HSE06+D3(BJ) gives Se36S17I (No. 5) a calculated largest energy gap near the Fermi level of 0.750 eV and a largest atomic spin magnetic moment of 0.213 μB.

BEEF-vdW gives a neutral oxygen vacancy (V_O) (next to 2 Fe and 1 Hf) in PbFe2HfO6 (lead iron hafnium oxide) (No. 38) (simulation box of 30 atoms) (remark: not the ground state) a net spin magnetization integrated over the cell of 28 μB and a largest atomic spin magnetic moment of 3.894 μB.

DFT-PBEsol gives the (010) face of MgCdHgS3 (magnesium cadmium mercury sulfide) (No. 44) (film 4.1 angstroms in thickness) a CBM depth below vacuum of 4.00 eV.

DFT-PBEsol gives a neutral zinc vacancy (V_Zn) in intermetallic YRh2Zn3 (No. 191) (relative to the pure elements, supercell of 36 atoms) a ΔEf of 2.02 eV.

DFT-PBEsol gives intermetallic RuCu6Ni2 (No. 71) a B0 of 192 GPa.

DFT-PBEsol gives GaAl4P2Sb3 (No. 44) a calculated largest energy gap near the Fermi level of 0.708 eV and a calculated energy of the lowest unoccupied state relative to the highest occupied state of 0.708 eV.

DFT-r2SCAN gives KNaRu2O6 (potassium sodium ruthenium oxide) (No. 15) (remark: not the ground state) a calculated largest energy gap near the Fermi level of 0.864 eV and a calculated energy of the lowest unoccupied state relative to the highest occupied state of 0.864 eV.

TPSSh predicts that Pb3STeSe (No. 5) (remark: doubtful: it includes the strain energy of another functional's geometry) has a ΔH_mix relative to Pb3SSe2 (C2/m) and Pb3STe2 (C2/m) of 10.69 meV per atom.

WC gives a neutral selenium vacancy (V_Se) (site 3 of 3) in a sheet of Hf2Pt2S3Se5 (simulation box of 36 atoms) (remark: doubtful) an E_vac − E_VBM of 5.50 eV.

DFT-PBEsol gives a neutral gallium vacancy (V_Ga) (site 1 of 3) in Ga3Al4P6As (No. 8) (simulation box of 28 atoms) (remark: doubtful: the moment doesn't fit the electron count, so bands are partly filled on this k-mesh) a net spin magnetization integrated over the cell of 0.723 μB and a largest atomic spin magnetic moment of 0.150 μB.

DFT-PBEsol gives Y2N (I41/amd) a D(E) averaged from about 0.4 eV below to about 0.4 eV above EF of 0.859 states/eV per atom.

HISS gives Zr8C4N (No. 166) a calculated Eg of 0.00 eV.

rMGGAC predicts that a neutral phosphorus vacancy (V_P) (site 6 of 6) in In3GaAl2P6 (indium gallium aluminum phosphide) (No. 6) (simulation box of 24 atoms) has a calculated largest energy gap near the Fermi level of 0.435 eV and a calculated energy of the lowest unoccupied state relative to the highest occupied state of 0.000 eV.

DFT-r2SCAN predicts that Ta substituting for Zn in chalcopyrite ZnGeAs2 (I-42d) (1 in 8) has a substitution energy E_sub of 2.37 eV.

DFT-HSE06 gives the (110) surface of CaMgYZn (F-43m) (5.2 Å film) a calculated Eg of 0.00 eV.

HISS predicts that a vanadium-on-hafnium substitution in a sheet of HfTaS2Se2 (site fraction 1/6) has a calculated largest energy gap near the Fermi level of 0.948 eV, a calculated energy of the lowest unoccupied state relative to the highest occupied state of 0.948 eV, a net spin magnetization integrated over the cell of 1 μB and a largest atomic spin magnetic moment of 2.484 μB.